DFT results

CuPd2Hf (space group I4/mmm, tetragonal) was studied in r2SCAN, where its D(E) averaged from about 0.2 eV below to about 0.2 eV above EF equals 0.361 states/eV per atom and its average Fermi velocity equals 5.621 10⁵ m/s.
CuCo2W (space group I4/mmm, tetragonal) (using the WRh2Cu cell parameters) was studied in HSE06, where its D(E) averaged from about 0.2 eV below to about 0.2 eV above EF equals 0.513 states/eV per atom, its spin polarization near the Fermi level equals -43.80 % and its largest local magnetic moment (spin contribution) equals 1.948 Bohr magnetons.
Within SCAN+rVV10, IrRuLaP2 (space group I-4m2, tetragonal) is found to have a D(E) averaged from about 0.2 eV below to about 0.2 eV above EF of 0.342 states/eV per atom.
W5AlTa4 (space group P4/mmm, tetragonal) was studied in HSE06, where its D(E) averaged from about 0.2 eV below to about 0.2 eV above EF equals 0.578 states/eV per atom.
Pb2Ag2ScCa (space group P-3m1, trigonal) was studied in LDA, where its D(E) averaged from about 0.2 eV below to about 0.2 eV above EF equals 0.529 states/eV per atom.
RuCuSrGe2 (space group I-4m2, tetragonal) was studied in PBEsol, where its D(E) averaged from about 0.2 eV below to about 0.2 eV above EF equals 0.626 states/eV per atom, its isotropic shear modulus μ (Hill approximation) equals 40.35 GPa, its E_VRH equals 104.2 GPa, its C11 equals 142.7 GPa, its C12 equals 49.44 GPa and its C13 equals 67.85 GPa.
Within HSE12s, In3Ge2Bi2 (space group C2/m, monoclinic) is found to have a D(E) averaged from about 0.2 eV below to about 0.2 eV above EF of 0.292 states/eV per atom.
SnGe (space group Pmma, orthorhombic) was studied in optB88-vdW, where its D(E) averaged from about 0.2 eV below to about 0.2 eV above EF equals 0.123 states/eV per atom.
Within PBEsol, IrO2 (space group P4_2/mnm, tetragonal) is found to have a D(E) averaged from about 0.2 eV below to about 0.2 eV above EF of 0.475 states/eV per atom, a polarization-averaged intraband plasma energy of 3.946 eV, a bare in-plane plasma frequency ωp,ab of 4.243 eV, an unscreened plasma frequency along c of 3.271 eV, a direction-averaged resistivity scaling figure of merit (ρ0λ) of 11.86 10⁻¹⁶ Ω m² and an ab-plane ρ × λ of 10.69 10⁻¹⁶ Ω m².
WMoGe4 (space group C2/m) was studied in WC, where its D(E) averaged from about 0.2 eV below to about 0.2 eV above EF equals 0.256 states/eV per atom.
Within HSE06, B19 PtTi (space group Pmma, orthorhombic) (uniaxial strain ε = +4.5% along [001]) is found to have a D(E) averaged from about 0.2 eV below to about 0.2 eV above EF of 0.700 states/eV per atom, an average Fermi velocity of 4.245 10⁵ m/s, a strain energy of 24.54 meV/atom and a uniaxial stress σ (positive in tension) of 10.68 GPa.
face-centered cubic Pd (uniaxial strain ∥ [110]: +3.6%, transverse dimensions constant) was studied in HSE06, where its D(E) averaged from about 0.2 eV below to about 0.2 eV above EF equals 1.540 states/eV per atom and its average Fermi velocity equals 3.681 10⁵ m/s.
PdAuCa2 (space group P4/mmm, tetragonal) was studied in r2SCAN, where its D(E) averaged from about 0.2 eV below to about 0.2 eV above EF equals 0.439 states/eV per atom, its average Fermi velocity equals 6.890 10⁵ m/s, its polarization-averaged intraband plasma energy equals 5.570 eV, its bare in-plane plasma frequency ωp,ab equals 5.499 eV, its unscreened plasma frequency along c equals 5.709 eV and its direction-averaged resistivity scaling figure of merit (ρ0λ) equals 14.10 10⁻¹⁶ Ω m².
Within HISS, β-AlNi is found to have a D(E) averaged from about 0.2 eV below to about 0.2 eV above EF of 0.274 states/eV per atom and an average Fermi velocity of 10.51 10⁵ m/s.
IrRu2Si3 (space group P4/mmm, tetragonal) was studied in MS2, where its D(E) averaged from about 0.2 eV below to about 0.2 eV above EF equals 0.452 states/eV per atom.
Within HSE06, SnNi2Ta2 (space group Cmmm, orthorhombic) (using the Zr2Ni2Sn cell parameters) is found to have a D(E) averaged from about 0.2 eV below to about 0.2 eV above EF of 0.734 states/eV per atom.